First-principles data

1. X1-La₂SiO₅, element: O: r2SCAN, with a core hole average O 1s binding energy (core-hole method) 528.14 eV, site-to-site spread in O 1s binding energy (max − min) 1.49 eV
2. monoclinic Y₄Al₂O₉, element: O: r2SCAN, with a core hole average O 1s binding energy (core-hole method) 527.77 eV, site-to-site spread in O 1s binding energy (max − min) 1.15 eV
3. CuV2O6 (space group P-1), element: O: r2SCAN, with a core hole average O 1s binding energy (core-hole method) 528.45 eV, site-to-site spread in O 1s binding energy (max − min) 0.09 eV